Calculated properties

HfZrO4 (hafnium zirconate) (space group Pc), H_{i}-Ta_{Hf} pair, total magnetization (μB): 1 for q = +1, 0 for q = 0, metastable minimum for q = +1 | DD-r2SCAN (remark: one charge is never the lowest (negative U); a lower electronic state was found; one vibration describes it poorly; such values missed their lab check) | Huang–Rhys factor S for relaxation in charge state +1 from the geometry of charge state 0 31 | effective harmonic phonon energy of the q = +1 potential energy curve in the +1/0 configuration coordinate diagram 80 meV | Huang–Rhys factor S for relaxation in charge state 0 from the geometry of charge state +1 48 | effective harmonic phonon energy of the q = 0 potential energy curve in the +1/0 configuration coordinate diagram 64 meV
beta-trisilicon tetranitride (space group P63/m), H_{i}-O_{N} pair, nitrogen site having 3 silicon neighbours, mean distance 1.74 Å, excess of spin-up over spin-down worth 1 μB at charge -1 and 0 μB at charge -2, charge -1 relaxed to a metastable form | r²SCAN (remark: one charge is never the lowest (negative U); it has rearranged away from the named sites; the pair isn't bound at some charges; one vibration describes it poorly; such values missed their lab check) | Huang–Rhys factor S for relaxation in charge state -1 from the geometry of charge state -2 33 | effective harmonic phonon energy of the q = -1 potential energy curve in the -1/-2 configuration coordinate diagram 50 meV | Huang–Rhys factor S for relaxation in charge state -2 from the geometry of charge state -1 44 | effective harmonic phonon energy of the q = -2 potential energy curve in the -1/-2 configuration coordinate diagram 41 meV | emission linewidth at 0 K for hole capture by the -2 charge state 0.50 eV
bixbyite In2O3 (space group Ia-3), interstitial H next to interstitial O, net spin 0 μB at charge +1 and 1 μB at charge 0, in a metastable form at charge +1 | HISS (remark: a lower electronic state was found; one charge is never the lowest (negative U); one vibration describes it poorly; from an extrapolated curve; such values missed their lab check) | Huang–Rhys factor S for relaxation in charge state 0 from the geometry of charge state +1 130
alpha-quartz silicon dioxide (space group P3221), P_{Si}-C_{O} pair, M_tot = 0 μ_B at q = +3, M_tot = 1 μ_B at q = +2 | HISS (remark: one charge is never the lowest (negative U); the pair isn't bound at some charges; an unsure charge correction; one vibration describes it poorly; such values missed their lab check) | Huang–Rhys factor S for relaxation in charge state +3 from the geometry of charge state +2 99 | effective harmonic phonon energy of the q = +3 potential energy curve in the +3/+2 configuration coordinate diagram 17 meV | Huang–Rhys factor S for relaxation in charge state +2 from the geometry of charge state +3 56 | effective harmonic phonon energy of the q = +2 potential energy curve in the +3/+2 configuration coordinate diagram 49 meV | emission linewidth at 0 K for electron capture by the +3 charge state 0.53 eV
4H-carborundum, C_{i}-P_{C} pair, at the k site of the C sublattice, magnetization 0 μB (charge state +3) and 1 μB (charge state +2), metastable geometry in charge state +3 | HISS (remark: it has rearranged away from the named sites; the pair isn't bound at some charges; one vibration describes it poorly; such values missed their lab check) | Huang–Rhys factor S for relaxation in charge state +3 from the geometry of charge state +2 18 | effective harmonic phonon energy of the q = +3 potential energy curve in the +3/+2 configuration coordinate diagram 48 meV | Huang–Rhys factor S for relaxation in charge state +2 from the geometry of charge state +3 12 | effective harmonic phonon energy of the q = +2 potential energy curve in the +3/+2 configuration coordinate diagram 67 meV
rhombohedral lanthanum aluminum oxide (space group R-3c), N_{O}, total magnetization (μB): 0 for q = +3, 1 for q = +2, metastable minimum for q = +3 | HISS (remark: a lower electronic state was found; one charge is never the lowest (negative U); one vibration describes it poorly; such values missed their lab check) | Huang–Rhys factor S for relaxation in charge state +3 from the geometry of charge state +2 31 | effective harmonic phonon energy of the q = +3 potential energy curve in the +3/+2 configuration coordinate diagram 58 meV | effective harmonic phonon energy of the q = +2 potential energy curve in the +3/+2 configuration coordinate diagram 36 meV
ZnO (zinc(II) oxide), H_{i}-N_{O} pair, total magnetization (μB): 1 for q = +1, 0 for q = 0, metastable minimum for q = +1 | HISS (remark: one vibration describes it poorly; such values missed their lab check) | Huang–Rhys factor S for relaxation in charge state +1 from the geometry of charge state 0 28 | effective harmonic phonon energy of the q = +1 potential energy curve in the +1/0 configuration coordinate diagram 33 meV | Huang–Rhys factor S for relaxation in charge state 0 from the geometry of charge state +1 38 | effective harmonic phonon energy of the q = 0 potential energy curve in the +1/0 configuration coordinate diagram 37 meV | emission linewidth at 0 K for electron capture by the +1 charge state 0.35 eV
beta-Ga2O3 (space group C2/m), N on O's site next to a vacancy of Ga, on the Ga site with 4 O neighbours at a mean 1.84 Å and the O site with 3 Ga neighbours at a mean 1.87 Å, net spin 1 μB at charge +1 and 2 μB at charge 0, in a metastable form at charge +1 | HSE06 (remark: it has rearranged away from the named sites; the same atoms are lower as another defect; one charge is never the lowest (negative U); one vibration describes it poorly; such values missed their lab check) | Huang–Rhys factor S for relaxation in charge state +1 from the geometry of charge state 0 27 | effective harmonic phonon energy of the q = +1 potential energy curve in the +1/0 configuration coordinate diagram 85 meV | effective harmonic phonon energy of the q = 0 potential energy curve in the +1/0 configuration coordinate diagram 48 meV
monoclinic zirconium oxide (space group P21/c), Cl_{O}, oxygen site having 3 zirconium neighbours, mean distance 2.09 Å, excess of spin-up over spin-down worth 0 μB at charge +3 and 1 μB at charge +2, charge +2 relaxed to a metastable form | DD-r2SCAN (remark: it has rearranged away from the named sites; the same atoms are lower as another defect; one charge is never the lowest (negative U); one vibration describes it poorly; from an extrapolated curve; such values missed their lab check) | Huang–Rhys factor S for relaxation in charge state +3 from the geometry of charge state +2 54